| Crystal | Space group | System | Functional | Remark | Result |
|---|---|---|---|---|---|
| orthorhombic silicon diarsenide | Pbam, #55 | sheet, 3L | HISS | - | E_vac − E_CBM 3.7 eV |
| hexagonal IrZnIn2 | P6_3/mmc, #194 | neutral indium vacancy defect, 32-atom supercell, elemental reference states | DFT-r2SCAN | - | formation energy 0.0 eV |
| NaRuBi2O6 | R3 | neutral Na interstitial, 30-atom cell | MS0 | - | mean density of states in a window of roughly ±0.4 eV centred on EF 0.455 states/eV per atom |
| cubic NiBiSe | P2_13, #198 | neutral antisite bismuth on the nickel sublattice, 24-atom supercell, elemental reference states | OFR2 | doubtful: it includes the strain energy of another functional's geometry | formation energy 1.8 eV |